crystal & symmetry & theory & reflectivity at 450 nm [%] & reflectivity at 550 nm [%] & reflectivity at 633 nm [%] & reflectivity at 650 nm [%] \\
\hline
monoclinic La4CoCu & P21/m & r2SCAN meta-GGA & 58 & 62 & 61 & 62 \\
Ni4Zn5 & I4/mmm & r2SCAN meta-GGA & 44 & 52 & 56 & 57 \\
orthorhombic Sr3PtAu & Cmmm & r2SCAN meta-GGA & 27 & 56 & 56 & 55 \\
orthorhombic CaYNi2Si4 & Amm2 & r2SCAN meta-GGA & 42 & 43 & 42 & 41 \\
BaSr2Sn6 & P6/mmm & r2SCAN meta-GGA & 44 & 52 & 55 & 54 \\
cubic HoMg & Pm-3m & r2SCAN meta-GGA & 55 & 55 & 55 & 55 \\
cubic Fe2WAl & Fm-3m & r2SCAN meta-GGA & 54 & 53 & 53 & 54 \\
hexagonal Ca5GaAl4Si5 & P-6m2 & r2SCAN meta-GGA & 44 & 39 & 37 & 36 \\
rhombohedral AcCu2Al & R-3m & r2SCAN meta-GGA & 40 & 61 & 71 & 70 \\
tetragonal SrNi2Ga2 & I4/mmm & r2SCAN meta-GGA & 45 & 50 & 55 & 57 \\
cubic CuSb2S4 & Fd-3m & r2SCAN meta-GGA & 47 & 42 & 37 & 36 \\
orthorhombic CaRhBi3 & Amm2 & r2SCAN+rVV10 & 51 & 56 & 63 & 62 \\